First-principles data

Formula	Symmetry	System	Theory	Remark	Result
Ir	Fm$\bar{3}$m, no. 225	lanthanum on a lattice site	LAK + defect scattering theory	-	residual resistivity increase per at.% of defects, dilute limit 4.70 μΩ cm per at.%
α-quartz SiO$_2$	-	silicon-site silver, ground-state structure at each charge state q	DD-r2SCAN	the supercell may bias an open shell's anisotropy; not checked against measurements	strain derivative of the formation energy in charge state 0 under tensile biaxial strain in the (001) plane -85 meV/%; lowest slope of formation energy vs. tensile strain among defect orientations, uniaxial stress along [100], charge 0 -67 meV/%; strain sensitivity of the defect formation energy under [100] uniaxial tensile stress, signed maximum over orientations (q = 0) -7 meV/%
non-crystalline In–Ga–Zn oxide with [In]:[Ga]:[Zn] = 2:1:1	-	O atom (bonded to 2 In and 1 Zn at 2.00 to 2.12 Å), pristine, quenched model 5	HSE06 on r2SCAN geometries	such values missed their lab check; a learned potential made the glass	¹⁷O C_Q 6.32 MHz
H-covered diamond(111)	-	neutral Ge atom on C's site, in-plane supercell area of 0.88 nm²	r2SCAN+rVV10	this method missed its lab check	segregation energy from the eighth atomic layer to the top atomic layer (negative if favourable) -2.70 eV; segregation energy from the eighth atomic layer to the second atomic layer (negative if favourable) -1.89 eV; segregation energy from the eighth atomic layer to the third atomic layer (negative if favourable) -0.74 eV; segregation energy from the eighth atomic layer to the fourth atomic layer (negative if favourable) -0.15 eV